Simulation summary

| formula | symmetry | system | functional | remark | result |
|---|---|---|---|---|---|
| silicon carbodiimide nitride (Si$_2$CN$_4$) | Aea2, no. 41 | point defect Y$_{C}$ | G₀W₀@r²SCAN + r²SCAN relaxation energies | a charge may not be stable; less sure for a partly filled d or f shell; the host's gap may be too narrow; not converged with the cell's size; not checked against measurements | ε(2+/+) − E$_v$ 2.33 eV; ε(+/0) − E$_v$ 2.66 eV |
| a-InGaO (In:Ga = 1:5) | - | Ga atom (with a share of the trapped electrons; neighbours O at 1.93, 1.98 and 1.98 Å; nearest metal In at 2.66 Å; 1.83 Å from the defect) at an O vacancy (charge 0; the missing O was bonded to 1 In and 2 Ga; nearest metals In at 1.8 Å, Ga at 1.8 Å, Ga at 3.0 Å, Ga at 3.1 Å and Ga at 3.5 Å) | r2SCAN meta-GGA | not checked against measurements; a learned potential made the glass; with the core hole its sign may differ | initial-state Ga 1s binding energy relative to the average for gallium in the defect-free film 0.55 eV; defect-induced initial-state shift in the Ga 1s binding energy of the same atom -0.22 eV |
| gallium(III) nitride (GaN) | - | In$_{Ga}$–V$_{Ga}$, total magnetic moment 3 μB for q = 0 and 2 μB for q = -1 | DD-r²SCAN | the spin is unsure; such values missed their lab check | E$_{em}$ for electron capture at q = 0 (vertical, if radiative) 1.43 eV; vertical optical ionization energy, electron to the conduction band, initial charge state -1 2.61 eV; vertical photoluminescence energy for hole capture at charge -1 1.09 eV; vertical optical ionization energy, hole to the valence band, initial charge state 0 2.26 eV |
| Co(N,N,N',N'-tetramethylethylenediamine)Cl$_2$* + SiI$_3$* → Co(N,N,N',N'-tetramethylethylenediamine)Cl* + SiClI$_3$* on Co/Si-terminated CoSi$_2$(110) | - | tmeda: tetramethylethylenediamine | rev-vdW-DF2 | this method missed its lab check; close to its periodic image, so may depend on the cell's size; only an estimate, as no saddle converged | barrier height from the separately adsorbed reactants 0.80 eV |
| a-GaZnO (Ga:Zn = 1:5) | - | O atom (neighbours Zn at 2.00 Å (which has 4 O), Zn at 2.01 Å (4 O), Zn at 2.05 Å (4 O), Zn at 2.06 Å (4 O); 2.86 Å from the defect) at an O vacancy (charge +2; the missing O was bonded to 1 Ga and 3 Zn; nearest metals Zn at 2.2 Å, Zn at 2.4 Å, Zn at 2.8 Å, Ga at 2.9 Å and Ga at 3.1 Å) | LAK with a full core hole on r²SCAN geometries | such values missed their lab check; a learned potential made the glass; includes a lasting rearrangement of the glass | chemical shift of the O K absorption edge onset vs. the same atom with the defect absent 0.01 eV; E$_{centroid}$(with defect) − E$_{centroid}$(without defect) for the same atom's O K-edge absorption -0.13 eV |
| hydroxylated α-cristobalite SiO$_2$(101) (single silanols, 4.9 OH/nm²) | - | N atom (in a molecule with no bond to the surface; bonded to 2 C and Zr; one of 4 alike) of intact adsorbed Zr(NMe2)4, surface coverage 0.61 nm⁻² | r²SCAN on r²SCAN+rVV10 geometries | at best metastable, as a reacted form is lower | atoms-in-molecules (AIM) charge on N in the ground state -1.30 e; atoms-in-molecules (AIM) charge on N with the core vacancy present and its charge counted -1.20 e; gain in QTAIM electron population of the adsorbate due to the core hole (exaggerates the charge transfer) 0.06; max–min spread in initial-state N 1s chemical shifts among like atoms 0.26 eV |
| otherwise adsorbate-free Si(001)(2×1) whose topmost atomic layer is Ge | - | reaction SiHCl* → SiH* + Cl* (decomposition of an adsorbed fragment; the group's Cl moves to a surface Ge atom that is two bonds from its site) bridging the two atoms of one dimer (Ge and Ge), in-plane supercell area of 2.36 nm² | RPBE//r²SCAN+rVV10 | not checked against measurements; other bonds change too | ΔE$_{rxn}$ 0.54 eV |
| gaseous SiH3(CH2tBu) | - | name: (neopentyl)silane | binary-encounter-Bethe (BEB) theory on G0W0 levels//ωB97X-D3(BJ) | not checked against measurements | rate coefficient for ionization by electron impact (Maxwell–Boltzmann distribution, k_BT_e = 2 eV) 3.1e-16 m³/s; rate coefficient for ionization by electron impact (Maxwell–Boltzmann distribution, k_BT_e = 3 eV) 3.1e-15 m³/s; rate coefficient for ionization by electron impact (Maxwell–Boltzmann distribution, k_BT_e = 5 eV) 2.3e-14 m³/s; rate coefficient for ionization by electron impact (Maxwell–Boltzmann distribution, k_BT_e = 10 eV) 1.3e-13 m³/s |
| non-crystalline InGaZnO$_4$ formed by cooling at 3 kelvin per picosecond | - | O atom (bonded to 2 In and 1 Ga; 3.77 Å from the defect) at an O vacancy with one H 4.4 Å away (charge +1; as H on metal; the missing O was bonded to 2 Ga and 1 Zn; the metals nearest to the vacant site are Ga at 1.8 Å, Ga at 2.0 Å, Zn at 2.7 Å, Zn at 2.9 Å and Zn at 3.2 Å) | r2SCAN meta-GGA | such values missed their lab check; a learned potential made the glass | C_Q (e²qQ/h) of ¹⁷O 5.74 MHz; asymmetry η$_Q$ of the quadrupole coupling tensor 0.16 |
| bare NiAl(110) | - | ordered monolayer of the alkyne C6H10 (R-C≡CH → RCC* + ½ H2, R = butyl), 4.33 molecules per nm², 1 per cell | rev-vdW-DF2 | - | tail gauche bond count 0 per cell; average number of molecule–surface bonds 6 per molecule; mean bonding distance between carbon in the molecule and aluminum in the surface 2.04 Å; mean bonding distance between carbon in the molecule and nickel in the surface 2.09 Å |
| hydroxylated monoclinic HfO2(001), with 7.6 bridging OH per nm² | - | surface Hf atom (bonded to 6 O, and to F of the adsorbate; 1.0 Å below the adsorbate-free surface's top heavy atom; Hf-O 2.06 to 2.27 Å, Hf-adsorbate F 1.99 Å; one of 2 alike) beside reacted NF3 (split into NO (with O from the slab, on O) and 3 × F (on Hf)), coverage 0.95 per nm² | r²SCAN ΔSCF on r²SCAN+rVV10 geometries | its lab check passed, but had no case like this; its calibration, in a metal, may not carry over; other products may be lower; less sure for a transition metal in a compound | E$_B$(Hf 4f7/2) (adsorbate-free surface E$_{vac}$ = 0, calibrated to one experimental line) 21.88 eV |
| fluorinated w-ZnO(10$\bar{1}$0) (11.9 F/nm²) | - | ligand transfer F* + CH3COCl → Cl* + CH3COF, which hands Cl to a top Zn atom (originally bonded to 4 F and 1 O), surface area of 1.34 nm² per cell | transition-state theory on rev-vdW-DF2//r²SCAN+rVV10 | r2SCAN+rVV10 missed its lab check on barriers; a higher saddle may lie on the way; the barrier may be largely the molecule's release from another site; the surface is metastable, as it has a lower form | log10 of the rate in s⁻¹ at which a free site reacts over the barrier with the gas at 1 Torr, 150 °C 2.5; log10 of the rate in s⁻¹ at which a free site reacts over the barrier with the gas at 1 Torr, 250 °C 2.2; log10 of the rate in s⁻¹ at which a free site reacts over the barrier with the gas at 1 Torr, 350 °C 2.0 |
| the reaction H2* + F* → HF* + H* on Pt(111) | - | - | rev-vdW-DF2 | not checked against measurements | ΔE$_r$ (each adsorbed species calculated separately) -1.35 eV |
| zinc-blende boron nitride | - | Mg$_{B}$–Mg$_{B}$, charge -1, spin 1/2, about C2v symmetry, nucleus: N with 4 B at 1.54 to 1.58 Å, 2.37 Å from the atom with the most spin, mean of 4 alike | r²SCAN on HSE06 geometries | in a test radical the isotropic part was over 25% off the all-electron value | isotropic hyperfine parameter A$_{iso}$ of ¹⁴N 4.18 MHz; ¹⁴N dipolar HFCC A$_{dip}$ (A∥ = A$_{iso}$ + 2A_dip) 2.37 MHz |
| tetragonal zirconium oxide | - | point defect H$_{O}$ | r²SCAN with HSE06 band edges | the host's gap may be too narrow; this method missed its lab check | ε(3+/+) − E$_v$ 3.18 eV; E$_c$ − ε(3+/+) 2.53 eV |
| hydroxylated rutile SnO2(110), with 4.7 terminal OH and 4.7 bridging OH per nm², after replacing 0.8 OH per nm² by Br | - | reaction OH(surface) + HBr(g) → Br(surface) + H2O(g), 1.29 nm² cell | HSE06//r²SCAN+rVV10 | not checked against measurements; sensitive to the slab's thickness | average reaction energy from zero to this coverage -0.48 eV |
| t-phase ZrO$_2$ (P42/nmc) with 12.5% Sc (cation-site basis) and 3.12% compensating O vacancies (O-site basis) | - | on a (001) polar-phase template at 0% epitaxial strain, in its own energetically favored orientation, one Zr$_{28}$Sc$_4$O$_{62}$ quasirandom configuration | DFT (PBEsol) | the same calculation in r2SCAN+rVV10 missed its lab check | orientationally averaged static dielectric constant, clamped cell 41.3; out-of-plane static dielectric constant (constant strain, c axis in plane) 50.1; minimum principal value of the static relative permittivity tensor at fixed strain 21.8; intermediate principal low-frequency dielectric constant at constant strain, ionic plus electronic 43.0; maximum principal value of the clamped static dielectric tensor (constant strain) 59.0 |
| thermal ALD of RuAl on Al-terminated RuAl(100) from RuCp2, then Al(CH3)3, then H2 | - | doses: 10 Pa for 2 s then 100 Pa for 10 s then 100 Pa for 10 s, with 5 s purges | a mean-field microkinetic model on r²SCAN+rVV10//rev-vdW-DF2 (worse than guessing on published processes) | this model missed its lab check; the model has no sink for the precursor's carbon, so any that stays limits growth; no growth of RuAl, with solid C favoured; that may be false, as this functional puts deposition too far uphill; the co-reactant alone keeps depositing its own metal | net growth per cycle of ruthenium at a deposition temperature of 300 °C 0.012 atoms/nm² |
| amorphous HfO2 on monolayer MoS2 | - | O atom (bonded to 3 Hf at 2.02 to 2.21 Å; 2.2 Å from the defect's centre; 4.1 Å into the amorphous HfO2 from the interface) at an O vacancy (charge +2; 3.1 Å into the amorphous HfO2 from the interface) in a stack | HSE06 on HSE06+D3(BJ) geometries | one small model of the interface | ground-state IAO charge of O -0.79 e |
| 2-atom Re cluster on the unpassivated (001) surface of β-Mo$_2$N-type tetragonal W$_2$N | - | putative ground state, reactive adsorption included | RPBE | the same calculation in r2SCAN+rVV10 missed its lab check; it reacts with the surface, and a lower structure may well be missing; the surface is metastable, as it has a lower form | energy gain per atom on clustering of isolated adatoms (positive if clustering is favorable) 0.09 eV; E/atom above the bulk metal 0.52 eV; average binding energy per atom of the supported cluster, free-atom reference (positive = bound) 6.53 eV |
| Si-centred dangling bond with mixed Si₂Ge back-bonding near SiO$_2$ on Si-strained Si$_{0.75}$Ge$_{0.25}$(110) | - | 0.8 Å into the Si0.75Ge0.25 from interface 2, total charge +1, reaction: Si-H + H in a bond of the channel → bare Si + H2 | HSE06 hybrid DFT | one path at one site in one model; an end point may not be fully relaxed; the path dips below its end; this method missed its lab check | final-state energy minus the summed energies of the lone neutral dangling bond, gas-phase H$_2$ and a hole at the Si$_{0.75}$Ge$_{0.25}$ valence band edge 0.25 eV |
| InGaZnO$_4$ in the R3m structure with 11.1% As occupancy of the Zn positions (dopant density 1.4×10²¹ cm⁻³) | - | Ga/Zn layered crystal (distinct Ga and Zn layers), neutral dopant superlattice, pristine r2SCAN lattice constants, dopant site symmetry 1, without spin-orbit coupling | HSE06 on r²SCAN geometries | not checked against measurements; another form is close in energy, and other methods may prefer it | E$_F$ − E$_C$ (undoped host with the same number of electrons in jellium) 1.374 eV |
| amorphous TaC with one Ta atom replaced by In | - | site average | RPBE on r²SCAN geometries | not checked against measurements; a learned potential made the glass; some hops differ from the host atom's; sites were chosen for an easy hop of the host's atom | binding energy to a neighboring Ta vacancy (positive = attractive) 0.69 eV |
| wurtzite AlN | P63mc | W on Al's site, charge +2, spin 1/2, about Cs symmetry, nucleus: Al with 4 N at 1.86 to 1.94 Å, 3.08 Å from the atom with the most spin | PBEsol on HSE06 geometries | - | quadrupole coupling constant C$_Q$(²⁷Al) 8.32 MHz; net spin within the atom's Voronoi cell 0.013 electrons |
| layer of (001)-oriented m-HfO$_2$ with an amorphous SiO$_2$ underlayer | - | Hf atom (bonded to 6 O at 1.92 to 2.35 Å; 3.4 Å from the defect's centre; 1.2 Å into the monoclinic HfO2 from the interface) at an O vacancy (charge 0; 3.4 Å into the monoclinic HfO2 from the interface) in a stack | HSE06 ΔSCF | atoms' shifts narrowly missed their lab check; one small model of the interface; the frozen core made Hf's shifts 21% too large in test molecules | Hf 4f chemical shift relative to the same atom in the absence of the defect -0.16 eV |
| MoCl$_5$ on pristine rutile-type TiO$_2$(110) | - | coverage 0.87 per nm², reacted: split into MoCl3 (on O and Ti) and 2 × Cl (on Ti), 2 Mo-Cl bonds opened | RPBE-D3//r²SCAN+rVV10 | not checked against measurements; depends on the slab's thickness; other products may be lower | adsorption energy of the reacted state relative to the gas-phase molecule (negative if exothermic) -2.64 eV |
| single Co adatom on Cu(111) covered by one pseudomorphic Pd layer | - | - | r²SCAN+rVV10 | this method missed its lab check on metal adatoms; a lower site may have been missed; the added element's arrangement is assumed; one such structure, met by chance | free-atom-referenced adsorption energy once the atom has entered or restructured the surface -3.608 eV |
| amorphous In-Ga oxide (In:Ga = 2:1) | - | In atom (bonded to 5 O at 2.08 to 2.16 Å), defect-free, quenched sample 5 | HSE06 on r²SCAN geometries | such values missed their lab check, which had only other elements; a learned potential made the glass | indium-115 quadrupolar coupling C_Q -64 MHz |
| wurtzite ZnO(0001) film sandwiched between V-terminated VN(111) electrodes under short-circuit conditions | - | monodomain film 8 cation layers thick, rock-salt-type VN strained into registry with it | PBEsol with a finer k-mesh on r²SCAN+rVV10 geometries | the same calculation in HSE06 missed its lab check; an electrode reconstructed; an interface reacted; carriers spilled into the film in r2SCAN+rVV10, so barriers and fields reflect a pinned band edge, not the interface | Schottky barrier for electrons Φ$_{Bn}$ (P away from the contact) -1.10 eV; E$_C$ − E$_F$ at the interface that the polarisation points towards -0.13 eV; hole SBH at the interface on the tail side of the polarization vector 1.80 eV; hole injection barrier at the electrode to which the polarization points 0.84 eV |
| a-GaZnO (Ga:Zn = 5:1) | - | O atom (bonded to 3 Ga; 2.57 Å from the defect) at two interstitial H from a split H2 (charge 0; as one H on metal and a hydroxyl; the metals nearest to either H are Ga at 1.6 Å, Ga at 2.4 Å, Ga at 2.5 Å, Zn at 2.8 Å and Ga at 3.0 Å) | HSE06 on r²SCAN geometries | such values missed their lab check; a learned potential made the glass | C_Q (e²qQ/h) of ¹⁷O 4.45 MHz |
| a-GaZnO (Ga:Zn = 1:1) | - | Ga atom (bonded to 4 O; 3.65 Å from the defect) at an O vacancy (charge +2; the missing O was bonded to 2 Ga and 2 Zn; nearest metals Ga at 2.2 Å, Zn at 2.4 Å, Zn at 2.5 Å, Ga at 2.6 Å and Ga at 3.2 Å) | r2SCAN meta-GGA | such values missed their lab check; a learned potential made the glass | ⁷¹Ga quadrupole coupling constant (C_Q) -12.6 MHz; asymmetry η$_Q$ of the quadrupole coupling tensor 0.77 |
| perovskite-type SrZrO$_3$ with 2 La and 1 vacancy, both on the Sr sublattice, per 8 formula units | - | most stable configuration found, stress-free, Pm symmetry, pseudocubic setting (a ≤ b ≤ c) | DFT-LDA | not checked against measurements; includes local shifts around the defects | mean polar displacement Δ_Zr along a 0.013 Å; b component of the average Zr polar displacement 0.000 Å; c component of the average Zr polar displacement 0.015 Å |